DFT results

| Crystal | Space group | Theory | Enthalpy of formation [eV atom⁻¹] | experiment |
|---|---|---|---|---|
| Rh3Te4 | C2/m | PBE | -0.37 | - |
| NaV2O5 | Pmmn | r²SCAN | -2.57 | - |
| URhGe2 | Immm | r²SCAN | -0.64 | - |
| SrAl2O4 | P6322 | r²SCAN | -3.28 | SrAl2O4 (P21): formation enthalpy -2340.5 kJ/mol (298 K) |
| AgHgI3 | Cc | r2SCAN+rVV10 | -0.29 | - |
| ZrO2 | P21/m | PBE | -3.40 | ZrO2 (baddeleyite, P21/c): formation enthalpy -1100.6 kJ/mol (298 K) |
| NbNi3Zn2Sb3 | Imm2 | PBE | -0.26 | - |
| NiF4 | Cmce | r2SCAN+U | -1.38 | - |
| LuMn4P2 | P42/mnm | r²SCAN | -0.72 | - |
| TlAgV2O6 | C2/c | r²SCAN | -1.99 | - |
| Li5SbS | P4/mmm | r2SCANh | -1.04 | - |
| RbCaAlF6 | F-43m | r2SCAN+rVV10 | -3.85 | - |
| Gd2MoO4N | P-1 | PBE | -2.55 | - |
| Cs5BaAs2I | Cccm | PBE | -0.71 | - |
| Cs2AgCuCl5 | P4/mmm | r2SCAN+rVV10 | -1.49 | - |
| Cs2CdRuTe4 | I-42m | r2SCAN+rVV10 | -0.55 | - |